Computed values

Q: What does r2SCAN+U give for Rb2TlCo2F7 (Imm2, #44)?
A: The Neel temperature is 70 K, the mean-field transition temperature TMF is 132 K, the Curie–Weiss temperature is -140 K, the width of the magnon spectrum is 23 meV and the highest magnon speed is 9.4 km s⁻¹.

Q: What does r2SCAN+rVV10 give for Mn2SnTe4 (Pnma)?
A: The average volume of manganese atoms by Bader partitioning is 14.4 Å³, the average volume of tin atoms by Bader partitioning is 25.4 Å³ and the average volume of tellurium atoms by Bader partitioning is 39.5 Å³.

Q: What does r²SCAN give for Zr3Mn2In3 (P-62m)?
A: The ε2 at 3 eV excluding the intraband (Drude) term is 15 and the ε2 at 5 eV excluding the intraband (Drude) term is 8.7.

Task: estimate the r²SCAN result for Fe3Pt4Cu (P4/mmm, #123).
Answer: shear modulus 81.9 GPa, E-modulus 218 GPa, transverse contraction ratio 0.33, crystallographic density Dx 15.2 g/cm^3, bulk modulus 216 GPa and universal elastic anisotropy index 0.73

Task: estimate the r²SCAN result for LaCoSb3 (Pbcm).
Answer: density of states at the Fermi energy 0.40 per eV per atom

Q: What does r²SCAN give for La4RhIn3 (P4/mmm, #123)?
A: The abs. cross section per particle volume (small sphere in water, 400–700 nm) is 17 μm²/μm³ and the abs. cross section per particle volume (small sphere in water, 700–1350 nm) is 5.6 μm²/μm³.

Q: What does r2SCAN+rVV10 give for Li3Y3PuSe8 (R-3m)?
A: The maximum local spin magnetic moment μ_spin within a sphere is 4.18 μB.

Q: What does r2SCAN+U give for BiCr2TiO8 (Cmmm)?
A: The ωp is 1.00 eV, the rms Fermi velocity ⟨v_F²⟩^(1/2) is 1.55 ×10⁵ m/s, the ρλ is 83.5 ×10⁻¹⁶ Ω m², the min. plasma freq. is 0.47 eV, the maximum Drude plasma frequency is 1.38 eV and the product of resistivity and electron mean free path along the most favourable axis is 45.5 ×10⁻¹⁶ Ω m².

Q: What does r²SCAN give for Zr3RhAu2Al3 (P-62m)?
A: The density of states at the Fermi level with spin-orbit coupling is 0.46 per eV per atom.

Q: What does r²SCAN give for CrMnIr6 (P-6m2, #187)?
A: The density of states at the Fermi level with spin-orbit coupling is 0.74 per eV per atom and the atomization energy per atom with SOC is 5.84 eV atom⁻¹.

Task: estimate the r2SCAN+U result for bilayer manganite Sr2LaMn2O7.
Answer: ε2 at 3 eV excluding the intraband (Drude) term 1.6 and ε2 at 5 eV excluding the intraband (Drude) term 3.5

Q: What does r²SCAN give for TiFe3Rh4 (P4/mmm)?
A: The ε2 at 0.5 eV excluding the intraband (Drude) term is 31, the ε2 at 0.75 eV excluding the intraband (Drude) term is 28, the ε2 at 1 eV excluding the intraband (Drude) term is 28, the ε2 at 1.25 eV excluding the intraband (Drude) term is 26, the ε2 at 1.5 eV excluding the intraband (Drude) term is 29 and the ε2 at 2 eV excluding the intraband (Drude) term is 41.

Task: estimate the r2SCAN+rVV10 result for Mg(SH)I (P63mc).
Answer: effective hole mass parallel to the ab plane 1.2 m_e and m*h,∥c 11 m_e

Task: estimate the r²SCAN result for LaAg2F8 (I422).
Answer: first-neighbor distance r(Ag–F) 2.00 angstrom and first-neighbor distance r(La–F) 2.43 angstrom

Q: What does r²SCAN give for ThV2O7·2H2O (P-1)?
A: The splitting of the top two valence bands is 0.02 eV.

Task: estimate the r2SCAN+U result for BaLuCo4O7 (Cc, #9).
Answer: occupation n_5p per Ba atom 5.9, occupied Ba 5p band center relative to the valence band maximum -12.04 eV, occupation n_5d per Lu atom 1.2, occupied Lu 5d band center relative to the valence band maximum -3.71 eV, occupation n_4f per Lu atom 14 and occupied Lu 4f band center relative to the valence band maximum -2.43 eV

Q: What does r2SCAN+rVV10 give for C36H16N4O2 (P-1, #2)?
A: The slope of Eg versus pressure is -65.3 meV/GPa, the theoretical slope of Eg versus the natural logarithm of volume is 0.94 eV, the theoretical hydrostatic deformation potential of the lowest direct gap (dE/d ln V) is 0.80 eV and the bulk modulus is 14.4 GPa.

Task: estimate the r²SCAN result for Ba2Pd4Ga3Si (P-4m2).
Answer: average volume of barium atoms by Bader partitioning 24.7 Å³, average volume of palladium atoms by Bader partitioning 22.6 Å³, average volume of gallium atoms by Bader partitioning 17.3 Å³ and average volume of silicon atoms by Bader partitioning 18.1 Å³

Q: What does r²SCAN give for Ce2SnO2 (I4/mmm)?
A: The CIELAB lightness L* is 71, the CIE a* is -7, the colour coordinate b* is 28 and the chroma C* is 29.

Task: estimate the r2SCAN+rVV10 result for RbAgGa2Cl8 (P-3).
Answer: average Bader charge of Rb 0.89 e, average Bader charge of Ag 0.65 e, average Bader charge of Ga 1.64 e and average Bader charge of Cl -0.60 e

Q: What does r²SCAN give for ordered Ag3In0.5Ga0.5 (R-3, #148)?
A: The density of states at the Fermi energy is 0.25 per eV per atom.

Task: estimate the r²SCAN result for Ba3Ag3Al (C2/m, #12).
Answer: Vzz at the Al nucleus 1.16 ×10²¹ V/m², asymmetry parameter η of the Al EFG tensor 0.14, magnitude of CQ(Al) 4.13 MHz and maximum aluminum nuclear quadrupole resonance (NQR) frequency 1.23 MHz

Task: estimate the r²SCAN result for MgCrON (P4/mmm, #123).
Answer: Cr 3d partial density of states at the Fermi level per eV per Cr atom 0.38, O 2p partial density of states at the Fermi level per eV per O atom 0.043 and N 2p partial density of states at the Fermi level per eV per N atom 0.37

Task: estimate the r²SCAN result for BaNi5InP2 (P4/mmm, #123).
Answer: width of the photon-energy range with hyperbolic dispersion 0.00 eV and absorptive part ε2 of the interband dielectric function averaged from 800 to 2500 nm 22